α-cristobalite SiO2(101) with 4.9 single silanols per nm², C atom (in C10H23MoN3; bonded to 3 H and N) of the adsorbed product of the step O-Mo(NtBu)2(NMe2)* + O → O-Mo(NtBu)2(NMeCH2)* + OH (earlier: Mo(NtBu)2(NMe2)2 binds at O-H and loses NMe2 as HNMe2), coverage 0.61 per nm²
functional: PBEsol ΔSCF on r2SCAN+rVV10 geometries
remark: not checked against measurements; the product may have lower forms
core-level C 1s binding-energy shift (relative to C bonded to 3 H and N in gaseous Mo(NtBu)2(NMe2)2): 0.99 eV

Ru(0001) (clean surface), C atom (in C14H17Ru; bonded to 2 H and 2 C; one of 2 alike) of the adsorbed product of the step Ru(EtCp)2 → C14H17Ru* + H* (Ru(EtCp)2 dissociates at a C-H bond of an ethyl's CH3), adsorption density 0.99 nm⁻²
functional: RPBE ΔSCF on r2SCAN+rVV10 geometries
remark: not checked against measurements; the product may have lower forms; the hole is probably overscreened in this small cell; a charge-transfer final state, so the main line may lie higher
core-level C 1s binding-energy shift (relative to C bonded to 2 H and 2 C in gaseous Ru(EtCp)2, after adding the adsorbate-free surface's work function): 0.68 eV

clean α-Al₂O₃(0001) surface, C atom (bonded to H, C and N; C-C 1.37 Å, C-N 1.37 Å) of intact adsorbed pyrrole, adsorption density 0.73 nm⁻²
functional: PBEsol ΔSCF on r2SCAN+rVV10 geometries
remark: not checked against measurements
core-level C 1s binding-energy shift (relative to C bonded to H, N and C in gaseous pyrrole): -0.07 eV

hydroxylated monoclinic HfO2(-111), with 2.3 terminal OH and 2.3 bridging OH per nm², C atom (in C3H7Cl2Si; bonded to 2 H, C and Si) of the adsorbed product of the step O-H* + Si(nPr)Cl3 → O-Si(nPr)Cl2* + HCl, coverage 0.76 per nm²
functional: HSE06 ΔSCF on r2SCAN+rVV10 geometries
remark: not checked against measurements; the product may have lower forms
core-level C 1s binding-energy shift (relative to C bonded to 2 H, C and Si in gaseous Si(nPr)Cl3): -2.13 eV